Within r²SCAN+rVV10, CO adsorbed on clean tetragonal W2N(001) (β-Mo2N type) (not dissociated, surface concentration 0.68E14 cm-2) (remark: the surface is metastable, as it has a lower form) is found to have a shortest C-W bond length between adsorbate and surface of 2.01 Å and a maximum change in C–O bond length upon adsorption of 0.029 Å.